- bond scission of adsorbed AlHCl that gives AlCl* and H* on ruthenium (0001): harmonic transition-state theory on optB88-vdW//rev-vdW-DF2 (remark: the same calculation in rev-vdW-DF2 missed its lab check on barriers) log10 of the site-normalized backward rate constant in s⁻¹ at unit coverages, 300 °C 12.5
- oxygen vacancy near the a-Al₂O₃/a-In₃GaZn₂O₈ interface, 3.3 Å into the amorphous Al2O3 from interface 1, at a site bonded to 4 Al: HISS (remark: one site in one model; one charge is only metastable; not converged with the cell's size; a lower structure may be missing; the same calculation in HSE06 missed its lab check) E(+2/0) − EV, with EV of amorphous In₃GaZn₂O₈ 4.41 eV
- zinc-blende InSb (F-43m), C on Sb's site, in the growth that favours it most, with chemical potentials relative to the elements of 0 eV for C and -0.41 eV for Sb: r2SCAN+rVV10 with HSE06 band edges (remark: an unsure finite-size correction; not checked against measurements) E_form at the VBM (q = -1) 3.16 eV, formation energy for EF in the middle of the band gap 2.98 eV
- α-cristobalite SiO₂(101) with 4.9 Q³ silanols/nm², N atom (in C2H9N2Si; bonded to H, N and Si) of the adsorbed product of the step O-SiMe2(NMe2)* + N2H4 → O-SiMe2(NHNH2)* + HNMe2 (earlier: SiMe2(NMe2)2 binds at O-H and loses NMe2 as HNMe2), coverage 0.61 per nm²: r2SCAN+rVV10 (remark: the product may have lower forms) d(N–H) 1.01 Å, N–N bond length 1.43 Å, d(N–Si) 1.73 Å, Δz above the uppermost heavy atom of the adsorbate-free surface 2.2 Å
- aqueous conversion of [ZnF4]²⁻ (tetrahedral, singlet) to [ZnF4(H2O)2]²⁻ (octahedral, singlet), balanced by liquid water: ωB97M-V/SMD//B3LYP-D4 with 12 explicit outer waters and a learned potential's vibrations (remark: not checked against measurements; unsure by about 10 kJ/mol) ΔG° at 25 °C 3.0 kJ/mol
- Al(C2H5)2F adsorbed on Al/Rh-terminated RhAl(110): detailed balance with unit sticking on optB88-vdW//rev-vdW-DF2 (remark: the same calculation in rev-vdW-DF2 missed its lab check on binding energies) log10(k_des/s⁻¹) at 200 °C -0.4, log10(k_des/s⁻¹) at 300 °C 2.9, log10(k_des/s⁻¹) at 400 °C 5.3
- Ca₅Au₃ (I4/mcm, no. 140), r2SCAN structure: r2SCAN + Boltzmann transport with a constant mean free path (remark: this method missed its lab check) Hall carrier density at 295 K from the absolute value of the average Hall coefficient 1.03 ×10²² cm⁻³, carrier Hall mobility normalised to a mean free path of 1 nm at 295 K 2.55 cm²/Vs
- HfHN* → HfN* + H* on the Hf/N-terminated HfN(100) surface: optB88-vdW//rev-vdW-DF2 (remark: the same calculation in rev-vdW-DF2 missed its lab check; the program warned about an electronic state) activation barrier relative to the adsorbed reactant 0.79 eV
- gaseous AlH3(NHMe2), name: (dimethylamine)trihydridoaluminium: CCSD(T)//ωB97X-D3(BJ) (remark: not checked against measurements) vertical ionization energy 9.95 eV, IP_ad 8.75 eV
- transformation of H₂O₂ plus Ge(SiH₃)(OSiH₃)₃ into H₂O plus Ge(OSiH₃)₄ under aqueous conditions, undissociated molecules at 1 mol/L in pure water, no explicit solvent: LC-ωPBE-D3(BJ)/SMD//B3LYP-D4 (remark: checked against only a few measurements) G(products) − G(reactants) at 25 °C -429.0 kJ/mol
- gaseous norbornadiene, name: bicyclo[2.2.1]hepta-2,5-diene: ωB97X-D3(BJ) lowest net charge of one CH group from Hirshfeld population analysis -0.01 e, highest sum of Hirshfeld atomic charges within one CH group 0.01 e, net Hirshfeld charge on the CH₂ fragment 0.02 e
- In-Ga-O in the amorphous phase (In:Ga at. ratio 1:1), H atom (of a hydroxyl; nearest O at 1.001 and 1.61 Å; its O has Ga at 1.98 Å (which has 5 O), Ga at 2.04 Å (5 O), In at 2.44 Å (5 O)) at interstitial H (charge -1; as a hydroxyl; nearest metals Ga at 2.4 Å, Ga at 2.5 Å, Ga at 2.5 Å, Ga at 2.8 Å and In at 2.9 Å): r2SCAN meta-GGA (remark: such values missed their lab check, which had only other elements; a learned potential made the glass; it may ionize in a larger cell; metals trap two of the electrons, and in HSE06 such forms are almost never as stable as charge +1; includes a lasting rearrangement of the glass) ²H NMR quadrupolar coupling parameter C_Q 0.186 MHz, EFG asymmetry parameter η 0.04
- 180° polarization domain wall on (112̄0) in wurtzite-structure Ga₀.₈₇₅Sc₀.₁₂₅N, the armchair inversion boundary, one random arrangement of 240 sites: PBEsol on r2SCAN+rVV10 geometries (remark: not checked against measurements) domain wall energy density 312 mJ/m², mean energy barrier for one-step propagation of a planar domain wall 261 mJ/m²
- gas-phase reaction CoCp(CO)2 + Si(NH2)4 → Co(NHSi(NH2)3)(CO)2 + CpH, second reactant: a molecular model of an amino group; surface modeled: silicon nitride: PW6B95-D3(BJ)//ωB97X-D3(BJ) (remark: not checked against measurements; another of the model's groups binds in the highest saddle, which may lie too low) ΔH‡(298 K) relative to separated reactants on the singlet surface 134.6 kJ/mol
- polar orthorhombic (Pca21) Hf₀.₅Zr₀.₅O₂ with La on 6.25% of the cation sites and compensating vacancies on 1.56% of the O sites, (111) film at -1% biaxial strain, one quasi-random Hf15Zr15La2O63 cell, uniform polarization reversal with oxygen crossing the cation planes, through Pbcm: DFT-LDA (remark: not checked against measurements) ΔEsw (switching barrier) 131.5 meV per formula unit, total energy change on polarization reversal with the dopant configuration frozen 7.7 meV per formula unit, half the switched polarization along c 64.4 μC/cm²
- Al₂Ti (Cmmm, no. 65), missing Ti atom, with the a axis shorter than b: r2SCAN + transition-state theory with r2SCAN vibrations (remark: this method missed its lab check on diffusion in compounds; uses lower magnetic states in which it wasn't relaxed) lg D of the migrating defect in the [100] direction (a axis), D in cm² s⁻¹, 300 °C -22.3